First-principles data

Q: What does r²SCAN give for YLuLa6O2 (P4/mmm) (1 + 1 superlattice)?
A: The density of states within about 0.4 eV of the Fermi level is 0.900 states/eV per atom.

Task: estimate the HSE result for Ta2Mo2CoIrRh2 (Pmmm) (1 + 1 superlattice).
Answer: density of states within about 0.4 eV of the Fermi level 0.588 states/eV per atom, shear modulus (Hill average) 118.5 GPa, Young's modulus (Hill average) 312.2 GPa, Poisson's ratio (Hill average) 0.317, longitudinal speed of sound in a polycrystal 5.535 km/s and transverse speed of sound in a polycrystal 2.864 km/s

Q: What does HSE give for SrLiIn2Sn (I4mm)?
A: The density of states within about 0.4 eV of the Fermi level is 0.167 states/eV per atom.

Q: What does HSE give for CoNiGa2 (P4/mmm) (4 + 4 superlattice)?
A: The density of states within about 0.4 eV of the Fermi level is 0.294 states/eV per atom.

Task: estimate the r²SCAN result for ordered Zr0.5Ti0.5Al3 (P4/nmm) (2 + 2 superlattice).
Answer: density of states within about 0.4 eV of the Fermi level 0.298 states/eV per atom

Q: What does v2-sregTM give for Ti2Pd2SiGe (Pmn21) (remark: doubtful: the average over energy may be far from the value at the Fermi level itself, and can even change the other way)?
A: The density of states within about 0.4 eV of the Fermi level is 0.450 states/eV per atom.

Q: What does HSE12s give for CuNiZn2Ge (P2/m) (1 + 1 superlattice)?
A: The density of states within about 0.4 eV of the Fermi level is 0.212 states/eV per atom.

Q: What does WC give for NbMoB4 (P6/mmm) (1 + 1 superlattice)?
A: The density of states within about 0.4 eV of the Fermi level is 0.403 states/eV per atom.

Task: estimate the LDA (VWN) result for Zr2MoWSe8 (Pm) (1 + 1 superlattice).
Answer: density of states within about 0.4 eV of the Fermi level 0.584 states/eV per atom

Task: estimate the AM05 result for La2FeRuAl6 (P4/mmm) (1 + 1 superlattice).
Answer: density of states within about 0.4 eV of the Fermi level 0.361 states/eV per atom

Q: What does GGA-PBEsol give for Ru2Si (Pnma)?
A: The density of states within about 0.4 eV of the Fermi level is 0.787 states/eV per atom.

Task: estimate the r²SCAN result for CoCu2Ni2 (I4mm).
Answer: density of states within about 0.4 eV of the Fermi level 0.916 states/eV per atom, spin polarisation near the Fermi level -57.96 % and largest spin moment on one atom 1.985 μB

Task: estimate the r²SCAN result for ordered Hf0.5Ti0.5Cr2 (Pmma) (2 + 2 superlattice).
Answer: density of states within about 0.4 eV of the Fermi level 0.625 states/eV per atom, shear modulus (Hill average) 73.06 GPa, Young's modulus (Hill average) 196.0 GPa, Poisson's ratio (Hill average) 0.341, longitudinal speed of sound in a polycrystal 5.929 km/s and transverse speed of sound in a polycrystal 2.911 km/s

Q: What does r²SCAN give for HfNiAuSi2 (I-4m2)?
A: The density of states within about 0.4 eV of the Fermi level is 0.330 states/eV per atom.

Q: What does GGA-PBEsol give for La2Co2NiPt (Pmna) (2 + 2 superlattice)?
A: The density of states within about 0.4 eV of the Fermi level is 0.867 states/eV per atom, the spin polarisation near the Fermi level is -18.11 % and the largest spin moment on one atom is 0.632 μB.

Task: estimate the r2SCAN+rVV10 result for ZrNiCuAl (P-3m1).
Answer: density of states within about 0.4 eV of the Fermi level 0.484 states/eV per atom

Task: estimate the HSE12s result for SrCuGaN (P4/nmm).
Answer: density of states within about 0.4 eV of the Fermi level 0.235 states/eV per atom

Q: What does r²SCAN give for Ca4Pt4AlCd (Pmmn) (2 + 2 superlattice)?
A: The density of states within about 0.4 eV of the Fermi level is 0.397 states/eV per atom.

Q: What does rev-vdW-DF2 give for silver tetrafluoroaurate (AgAuF4) (Pmmm) (1 + 1 superlattice)?
A: The density of states within about 0.4 eV of the Fermi level is 0.488 states/eV per atom.

Q: What does GGA-PBEsol give for Pd2CuNiIn4Bi2 (P3m1) (2 + 2 superlattice)?
A: The density of states within about 0.4 eV of the Fermi level is 0.446 states/eV per atom.

Task: estimate the r2SCAN-L result for vanadium monoantimonide (VSb) (P6/mmm).
Answer: density of states within about 0.4 eV of the Fermi level 0.833 states/eV per atom

Task: estimate the GGA-PBEsol result for YSn (Cmcm).
Answer: density of states within about 0.4 eV of the Fermi level 0.551 states/eV per atom

Q: What does HSE12s give for Zr2SnPt (Amm2) (1 + 1 superlattice)?
A: The density of states within about 0.4 eV of the Fermi level is 0.775 states/eV per atom.

Q: What does GGA-PBEsol give for Nb3TaTiMo2 (R-3m) (2 + 2 superlattice)?
A: The density of states within about 0.4 eV of the Fermi level is 1.065 states/eV per atom.

Q: What does GGA-PBEsol give for ordered Ba0.5Ca0.5Si2 (P6/mmm) (2 + 2 superlattice)?
A: The density of states within about 0.4 eV of the Fermi level is 0.488 states/eV per atom.

Q: What does GGA-PBEsol give for ordered Ag2In0.5Ga0.5 (Amm2) (1 + 1 superlattice)?
A: The density of states within about 0.4 eV of the Fermi level is 0.278 states/eV per atom and the highest zone-centre vibration of the computed cell is 175.2 cm⁻¹.

Task: estimate the GGA-PBEsol result for MnMoIr6 (P-6m2) (1 + 1 superlattice).
Answer: density of states within about 0.4 eV of the Fermi level 0.789 states/eV per atom, spin polarisation near the Fermi level 36.87 % and largest spin moment on one atom 2.517 μB

Q: What does r²SCAN give for Ti4NiPt (P4/mmm) (1 + 1 superlattice)?
A: The density of states within about 0.4 eV of the Fermi level is 0.735 states/eV per atom.

Task: estimate the MS1 result for ZrMnGeC (P-6m2).
Answer: density of states within about 0.4 eV of the Fermi level 0.342 states/eV per atom, spin polarisation near the Fermi level -16.71 % and largest spin moment on one atom 1.603 μB

Q: What does mBEEF give for HfZr3Ti3In (P3m1) (2 + 2 superlattice)?
A: The density of states within about 0.4 eV of the Fermi level is 1.090 states/eV per atom.

Task: estimate the HSE result for orthorhombic palladium monogermanide.
Answer: density of states within about 0.4 eV of the Fermi level 0.213 states/eV per atom

Q: What does HSE give for Sn3Se (Pmm2)?
A: The density of states within about 0.4 eV of the Fermi level is 0.338 states/eV per atom.